First-principles data

| Compound | Symmetry | System | Method | Remark | Result |
|---|---|---|---|---|---|
| bixbyite In2O3 | Ia-3 | interstitial Cu | DD-RSH-CAM | a lower state may be missing; this method missed its lab check | lowest stable charge 0.00 e |
| neutral Ne atom interacting with a neutral Os atom in vacuum | - | energy: CM frame, scattering: classical, potential: repulsive part, state: lowest found | scalar-relativistic MP2 | not checked against measurements | momentum-transfer cross section (at 100 eV) 3.32 Å²; momentum-transfer cross section (at 300 eV) 2.00 Å² |
| H-terminated Si(110) (one H per surface Si atom) | - | etch step (*Si)(*SiH)2SiH + CF2(g) → (*Si)(*SiH)SiH-CF2-*SiH (CF2 inserting into the Si-Si chain bond), computational cell spanning 1.25 nm² in the surface plane | HSE06-D3(BJ)//r2SCAN+rVV10 | r2SCAN+rVV10 missed its lab check on barriers | activation barrier (from the adsorbed state) 0.51 eV; transition-state energy (relative to the separated reactants) 0.38 eV; reverse barrier 1.88 eV; overall barrier (largest rise from any state to a later one) 0.51 eV |
| an O vacancy holding two H in amorphous Ga2O3 | - | 8 sampled sites that can trap electrons, Fermi level at the conduction band minimum | DD-PBE0 | a learned potential made the glass; not checked against measurements | share of sites whose stable charge is 0 100 % |
| a-Al2O3 functionalized with OH at 7.2 groups/nm² | - | Si atom (bonded to 3 H and Cl, and to O of the surface) of intact adsorbed SiH3Cl, adsorption density 0.90 nm⁻² | r2SCAN on r2SCAN+rVV10 geometries | one small patch, and a learned potential made the glass; the surface is metastable, as it has a lower form; a bond of the surface opens | Bader charge of Si (ground state) 2.73 e; Bader charge of Si (with the core hole, counting its charge) 1.97 e; adsorbate's gain of Bader electrons with the core hole (which overstates the charge transfer) 0.23 |
| CH3CNCH3(ads) → CH3CNCH2(ads) + H(ads) on IrAl(110) with mixed Al/Ir termination | - | - | r2SCAN+rVV10//rev-vdW-DF2 | not checked against measurements | reaction energy (each species adsorbed separately) 0.47 eV |
| thermal AB-cycle ALD of MoSi2 (A = MoCl4, B = Si2H6) on Si-terminated tetragonal MoSi2(112) | - | doses: 10 Pa for 2 s then 100 Pa for 10 s, with 5 s purges | a mean-field microkinetic model on rev-vdW-DF2 (worse than guessing on published processes) | this model missed its lab check; some by-products' volatility is assumed; saturation is unsure, as dense layers rebuild the surface; self-limited growth; the amount may depend on the film's assumed reach | net Mo growth per cycle (300 °C) 8.6 atoms/nm²; net Si growth per cycle (300 °C) 17 atoms/nm²; net Mo growth per cycle (400 °C) 10 atoms/nm²; net Si growth per cycle (400 °C) 20 atoms/nm² |
| Zn_Ta defect 1.2 Å beneath the Si-terminated (10-12) surface of TaSi2 | - | - | BEEF-vdW on rescaled rev-vdW-DF2 geometries | the same calculation in rev-vdW-DF2 missed its lab check on pure metals | substitution energy (Zn taken from solid Zn, Ta returned to solid Ta) 1.71 eV; segregation energy (from the like site 4.2 Å deep, negative if this site is favored) -2.04 eV |
| amorphous TiO2 with 4.1 OH per 100 Å² of surface | - | tricarbonyl(cycloheptatriene)molybdenum adsorbed, 1.46 nm² supercell, gas pressure 10 Pa | transition-state theory on HSE06-D3(BJ)//r2SCAN+rVV10 | not checked against measurements; one patch of a glass that a learned potential made | log10 of the equilibrium fractional coverage by the intact molecule, ignoring reactions (250 °C) -3.3 |
| substrate-free ZrO2 film with a thickness of 8 cation layers, cut parallel to the (111) plane of the polar Pca21 crystal | - | polarization along c, fluorine substituted for oxygen 2:1 on both surfaces, 4 O replaced per surface per 46 Å² cell | one-shot HSE06 on r2SCAN+rVV10 orbitals and geometries | not checked against measurements; includes the effect of the field from its faces' net charge | excess energy per surface area (mean of both faces, relative to the crystal and free HF and H2O at 0 K) -0.813 J/m²; energy relative to the bulk monoclinic (P21/c) phase and free HF and H2O at 0 K -82.8 meV per cation; energy change from the bare film (per O replaced by 2 F, taking up HF and giving off H2O, negative if favorable) -1.524 eV |
| polar orthorhombic (Pca21) ZrO2 with Ga on 6.25% of the cation sites and compensating vacancies on 1.56% of the O sites | - | (111) film at 0% biaxial strain, one quasi-random Zr30Ga2O63 cell | r2SCAN | not checked against measurements | lattice constant a 5.285 Å; lattice constant b 5.059 Å; lattice constant c 5.085 Å |
| SiC | #186 | 4H, uniaxial tensile stress along [10-10] | r2SCAN | - | shortest Si-C distance (among the unstrained crystal's neighbours, at the highest stress) 1.87 Å; longest Si-C distance (among the unstrained crystal's neighbours, at the highest stress) 2.22 Å |